compound & symmetry & case & functional & remark & result \\
\hline
bare TiN(100) & - & F atom (in C4F6; bonded to C; F-C 1.35 Å; one of 2 alike) of reacted octafluorocyclobutane (split into C4F6 (on Ti) and 2 × F (on Ti)), coverage 0.86 per nm² & r2SCAN ΔSCF on r2SCAN+rVV10 geometries & not checked against measurements; other products may be lower & initial-state part of the F 1s shift (relative to F bonded to C in gaseous C4F8, after adding the adsorbate-free surface's work function) -1.07 eV \\
N-doped Pca2₁ HfO$_2$ with N substituting on 3.12% of the anion sublattice and compensating O vacancies on 1.56% of O sites & - & monodomain (111) epilayer, biaxial strain ε$_∥$ = 0%, Hf$_{32}$O$_{61}$N$_2$ cell, longest lattice axis as 1, direction of P from the fluorite parent as 3 & DFT (r2SCAN) & not checked against measurements & elastic constant C11 386 GPa; elastic constant C22 409 GPa; elastic constant C33 415 GPa; elastic constant C23 135 GPa; elastic constant C13 113 GPa; elastic constant C12 147 GPa \\
pristine m-WO$_3$(001) & - & ordered monolayer of the alcohol C8H18O (R-OH → RO* + H*, R = octyl, H* on a surface anion), surface density 3.69 molecules per nm², 2 in each cell & rev-vdW-DF2 & this kind of calculation missed its lab check; protons moved, so the layer isn't quite the equation's product & monolayer thickness (from the uncoated surface's top atom to the molecules', not counting H) 6.5 Å \\
clean Ru(0001) & - & surface Ru atom (bonded to 9 Ru, and to 2 O of the adsorbate; 0.1 Å above the adsorbate-free surface's top heavy atom; one of 2 alike) beside intact adsorbed RuO4, adsorption density 0.99 nm⁻² & r2SCAN ΔSCF on r2SCAN+rVV10 geometries & its lab check passed, but had no case like this; partly dissociated, with a bond stretched by over 18%; at best metastable, as a reacted form is lower & core-level Ru 3d5/2 binding energy (from the Fermi level, calibrated to one measured line) 280.23 eV; core-level Ru 3d5/2 binding-energy shift (relative to the substrate's own line) 0.24 eV; initial-state part of the Ru 3d5/2 shift (relative to the substrate's own line) 0.30 eV; final-state (screening) part of the Ru 3d5/2 shift (relative to the substrate's own line) -0.06 eV \\
*SiClF$_2$ → *SiClF + *F on NiSi$_2$(111) (Si-terminated) & - & - & rev-vdW-DF2 & this method missed its lab check & activation barrier from the adsorbed reactant 1.00 eV \\
clean W(110) & - & O atom (bonded to 3 W of the surface; one of 2 alike) of reacted O2 (split into 2 × O (on W)), adsorption density 0.88 nm⁻² & PBEsol ΔSCF on r2SCAN+rVV10 geometries & its lab check passed, but had no case like this; other products may be lower & core-level O 1s binding energy (from the Fermi level, calibrated to one measured line) 530.77 eV \\
PZT 50/50 & R3m & La incorporated on the Pb sublattice, 3a site, 9-fold coordinated by O, average neighbour distance 2.77 Å, at the chemical potentials giving the lowest formation energy, μ_La = -6.03 eV and μ_Pb = 0 eV referenced to the elements & r2SCAN with HSE06 band edges & not checked against measurements & formation energy with Fermi level at valence band top (charge +1) -2.02 eV; formation energy with Fermi level in mid gap -0.08 eV \\
gas-phase reaction Sb(OtBu)3 → Sb(OH)(OtBu)2 + Me2C=CH2 & - & - & CCSD(T)//PBE0-D3(BJ) & not checked against measurements & activation enthalpy at 298 K (one step) 232.1 kJ/mol \\
amorphous InGaZnO4 & - & O atom (bonded to 2 In, 1 Ga and 1 Zn; 2.91 Å from the defect) at an O vacancy (charge 0; the missing O was bonded to 1 In, 1 Ga and 1 Zn; nearest metals Zn at 1.6 Å, Ga at 1.9 Å, In at 1.9 Å, Ga at 2.6 Å and Ga at 3.0 Å) & DFT (r2SCAN) & such values missed their lab check; a learned potential made the glass & quadrupole coupling C_Q of ¹⁷O -1.38 MHz; field-gradient asymmetry η 0.52 \\
TiBr$_4$ on an initially clean (010) face of NiSi, orthorhombic Pnma cell, shortest axis b & - & not dissociated, surface concentration 0.89E14 cm-2 & vdW-DF2 & not checked against measurements; the thin slab distorts; the surface is metastable, as it has a lower form; at best metastable, as a reacted form is lower in r2SCAN+rVV10 & adsorption energy (negative if bound) -0.79 eV \\
rutile-type TiO$_2$ with 2 substitutional Al on the Ti sublattice and 1 vacancy on the O sublattice per 8-formula-unit cell & - & lowest-energy configuration found, (110) film epitaxially strained to IrO$_2$, space group Cm, axes of the ideal rutile cell with a ≤ b & DFT-LDA & not checked against measurements; the cell is polar, so this may be a frozen ferroelectric's response; undoped rutile TiO2 comes out much too soft; includes local shifts around the defects & ionic polarization from formal charges 23.0 μC/cm² \\
amorphous indium gallium zinc oxide with an atomic ratio of In:Ga:Zn = 3:2:1 & - & In atom (bonded to 4 O at 1.99 to 2.17 Å), defect-free quenched configuration #2 & DFT (r2SCAN) & such values missed their lab check, which had only other elements; a learned potential made the glass & quadrupole coupling C_Q of ¹¹⁵In -341 MHz; field-gradient asymmetry η 0.81 \\
amorphous indium gallium zinc oxide with an atomic ratio of In:Ga:Zn = 1:3:6 & - & O atom (neighbours Ga at 1.81 Å (which has 4 O), Ga at 1.85 Å (3 O), Zn at 2.00 Å (4 O); 2.78 Å from the defect) at an O vacancy (charge +1; the missing O was bonded to 1 In, 2 Ga and 1 Zn; nearest metals Ga at 1.7 Å, Zn at 2.2 Å, In at 2.6 Å, Ga at 2.8 Å and Ga at 3.1 Å) & HSE06 on r2SCAN geometries & not checked against measurements; a learned potential made the glass; this form is never the stable one in HSE06 & isotropic ¹⁷O hyperfine coupling -36.3 MHz; principal ¹⁷O hyperfine value (smallest in size) -26.8 MHz; principal ¹⁷O hyperfine value (middle in size) -27.3 MHz; principal ¹⁷O hyperfine value (largest in size) -54.7 MHz \\
gas-phase reaction NbCl5(NH3) → NbCl5 + NH3 & - & - & a collision-limit estimate on ωB97M-V//PBE0-D3(BJ) & not checked against measurements & log10 of an upper bound on the high-pressure rate constant in s⁻¹ (200 °C) 4.2; log10 of an upper bound on the high-pressure rate constant in s⁻¹ (300 °C) 6.2; log10 of an upper bound on the high-pressure rate constant in s⁻¹ (400 °C) 7.6 \\
aqueous cleavage of the Si-N bond of Si(OPO(OH)2)(OH)2-NHSiH3 (a cluster model of nitride in phosphoric acid) by water & - & in neat water with 3 additional explicit waters, associative route & ωB97M-V/SMD//B3LYP-D4 & this method missed its lab check; in ωB97M-V/SMD it lies below a neighboring minimum, so is no barrier from that side & Gibbs energy of the second transition state relative to the separated reactants (H transfer, 25 °C) -1.2 kJ/mol \\
gas-phase reaction Cr(CO)5(NMe3) → Cr(CO)5 + NMe3 & - & - & PBE0-D3(BJ) & - & Cr-N distance to the leaving ligand in the reactant 2.273 Å; total Wiberg-Mayer bond order to the leaving ligand 0.24; relaxed force constant of the bond that breaks 86 N/m; Bader charge on the leaving ligand in the reactant 0.12 e; electronic dissociation energy to unrelaxed fragments 142 kJ/mol \\
the aqueous conversion of [MoO2(H2PO4)(OH)(H2O)2] (distorted octahedral, singlet, ligand bound by 1 phosphoryl O, protonated at phosphoryl O ×2) to [MoO2(H2PO4)(OH)(H2O)] (trigonal bipyramidal, singlet, ligand bound by 1 phosphoryl O, protonated at phosphoryl O ×2) & - & balanced by liquid water; ligand, in any protonation state: phosphate & ωB97M-V/SMD//B3LYP-D4 with no outer waters & not checked against measurements & standard Gibbs energy change at 25 °C 2.1 kJ/mol \\
gas-phase dissociative ionization e⁻ + SiCl3(NMe2) → SiCl2(NMe2)⁺ + Cl + 2 e⁻ & - & - & B2GP-PLYP-D3(BJ)//ωB97X-D3(BJ) & not checked against measurements & thermochemical threshold energy at 0 K 11.24 eV \\
α-AlF3(01-12) with one added AlF3 unit & - & ligand transfer F* + BCl3 → Cl* + BFCl2, which hands Cl to the added Al atom (originally bonded to 5 F; already with 2 Cl in place of as many F), 1.92 nm² cell & ωB97M-V//r2SCAN+rVV10 & not checked against measurements; other bonds change too & reaction energy (from the separated reactants to the adsorbed products, before desorption) -0.02 eV \\
CH$_2$C(ads) → CHC(ads) + H(ads) on Ti$_5$Si$_3$(0001) with mixed Si/Ti termination & - & - & rev-vdW-DF2 & this method missed its lab check; the program warned about an electronic state & activation barrier from the adsorbed reactant 0.31 eV \\
Ta(NH$_3$)I$_2$* → Ta(NH$_2$)(HI)I* on the N-terminated ε-TaN(10-11) surface & - & - & RPBE//rev-vdW-DF2 & the barrier may be far too high, as the path may not begin at the reactant's lowest pose; only an estimate, as no saddle converged & activation barrier from the adsorbed reactant 1.92 eV \\
pair of neutral Ne and W atoms in vacuum & - & lowest state found, φ defined by V(r) = (Z_1Z_2e²/4πε_0r)φ(r) & scalar-relativistic r2SCAN & not checked against measurements; lacks spin-orbit coupling, which matters here & screening function (1.4 Å apart) 0.00183; screening function (1.5 Å apart) 0.00126; screening function (1.6 Å apart) 0.000884; screening function (1.8 Å apart) 0.000488; screening function (2 Å apart) 0.000296; screening function (2.2 Å apart) 0.000166 \\
HfAl & Cmcm & native Al interstitial, non-split, open-site interstitial, lowest E$_f$ of those found & RPBE + dilute-defect thermodynamics & not checked against measurements & effective (Arrhenius) formation energy at 300 °C (stoichiometric crystal) 3.05 eV; effective (Arrhenius) formation energy at 300 °C (0.2 at.% excess Al) 2.46 eV; effective (Arrhenius) formation energy at 300 °C (0.2 at.% excess Hf) 3.65 eV \\
Pt(cod) adsorbed on Si-terminated PtSi(011) (axes b < a < c) & - & cod: 1,5-cyclooctadiene & r2SCAN+rVV10//rev-vdW-DF2 & the same calculation in rev-vdW-DF2 missed its lab check & formation energy (against Pt(s), CH4(g) and H2(g)) 6.84 eV \\
clean Si(001)-2×1 with rebonded SB steps & - & reaction Ge2H6(g) → Ge2H5* + H* (dissociative adsorption) at two neighbouring rebonded atoms at a step's foot (bare Si and bare Si), 4.73 nm² cell & r2SCAN+rVV10 & not checked against measurements; a structure isn't fully relaxed; the steps were kept buckled, though a level form with spins is lower in some methods & reaction energy (from the separated reactants to the product) -2.75 eV \\
interstitial H near the interface of Al2O3 on As-terminated In0.5Ga0.5As(001) & - & interface 2: Al$_2$O$_3$/bottom In$_{0.5}$Ga$_{0.5}$As(001) face, termination: As, depth into In$_{0.5}$Ga$_{0.5}$As: 1.6 Å, bonded neighbors: 1 As (charge +1), 1 As (charge -1) & TASK & one site in one model; a metastable level in HSE06; the same calculation in HSE06 missed its lab check & transition level above valence band of In0.5Ga0.5As (+1/0) 0.61 eV \\
gaseous Si(NMe2)(OMe)2 & - & name: (dimethylamido)dimethoxosilicon & ωB97M-V without VV10//ωB97X-D3(BJ) & not checked against measurements & mean static electronic polarizability 14.8 Å³ \\
gas-phase ion-pair formation e⁻ + SeCl(SMe) → SeCl⁻ + SMe⁺ + e⁻ & - & - & ωB97M-V//ωB97X-D3(BJ) & not checked against measurements & thermochemical threshold energy at 0 K 9.19 eV \\
initially bare Cu(111), after adsorbing 9.1 Cl per nm² & - & reaction Cl(g) → Cl(surface), 0.66 nm² cell & r2SCAN+rVV10 & this method missed its lab check & mean reaction energy (from zero up to this coverage) -3.24 eV \\
SOCl$_2$/hydroxylated m-HfO$_2$(-111), OH density 2.3 nm⁻² terminal and 2.3 nm⁻² bridging & - & coverage 0.76 per nm², reacted: split into SOCl (on Hf and O) and Cl (on Hf), 1 S-Cl bond opened & r2SCAN+rVV10 & not checked against measurements; other products may be lower & reactive adsorption energy from the gas (negative if exothermic) -2.65 eV \\
rocksalt titanium carbide & - & pair made of a missing C atom and O incorporated on the C sublattice, lowest-energy state along the hop path & DFT (PBEsol) & a rival form or path lies close; not checked against measurements & relaxation volume 0.0 Å³ \\
hydrogen interstitial defect in a-In-Ga-O, In/Ga = 1/5 & - & - & DD-PBE0 & a learned potential made the glass; not checked against measurements; some of its traps are shallow in r2SCAN, and may ionise in a larger cell & standard deviation over sites of the energy as a hydroxyl beside two trapped electrons less that as a hydride (charge -1) 0.32 eV \\